* Ag2In2S3Te in C2: PBEsol lowest optical-branch frequency at the BZ center (negative for an imaginary mode) 27.85 cm-1
* Mg2GeO4 in I-42d: PBEsol lowest optical-branch frequency at the BZ center (negative for an imaginary mode) 100.6 cm-1, mean high-frequency relative permittivity 3.034, n_∞ (orientational average) 1.742, birefringence (n_e − n_o) -0.015; vs experiment: Mg2GeO4 (spinel, Fd-3m): refractive index = 1.768 (at 589 nm)
* NaAg3HfS4 in P-43m: r2SCAN lowest optical-branch frequency at the BZ center (negative for an imaginary mode) 28.95 cm-1
* rorisite (CaFCl) in P4/nmm, -2.4% biaxial strain in the (001) plane: HSE06 lowest optical-branch frequency at the BZ center (negative for an imaginary mode) 130.4 cm-1
* Ti4AuAsO2 in P-6m2: MACE-MPA-0 (machine-learned potential) (remark: doubtful: it relaxed to a cell whose proportions differ from the given one's by over 8%) lowest optical-branch frequency at the BZ center (negative for an imaginary mode) 56.35 cm-1
* MgZrAu in P4/nmm: HSE06 lowest optical-branch frequency at the BZ center (negative for an imaginary mode) 59.80 cm-1
* Li2SrSe2 in P-3m1: PBEsol lowest optical-branch frequency at the BZ center (negative for an imaginary mode) 101.5 cm-1, mean high-frequency relative permittivity 4.938, n_∞ (orientational average) 2.222, birefringence (n_e − n_o) -0.005
* VCr2InB4 in Pmmm: SevenNet-l3i5 (machine-learned potential) lowest optical-branch frequency at the BZ center (negative for an imaginary mode) 71.72 cm-1